Simulation summary

Calculations on an O atom (bonded to 1 In and 2 Ga; 3.08 Å from the defect) at an O vacancy holding one H (charge +1; as H on metal; the missing O was bonded to 2 In and 1 Ga; nearest metals In at 2.1 Å, In at 2.1 Å, Ga at 2.8 Å, Zn at 3.7 Å and Ga at 3.9 Å) in amorphous multicomponent oxide with In, Ga and Zn cations in a mole ratio of 2:1:1 with LAK on r2SCAN geometries (remark: such values missed their lab check; a learned potential made the glass; includes a lasting rearrangement of the glass) yield a quadrupole coupling C_Q of ¹⁷O of 4.90 MHz.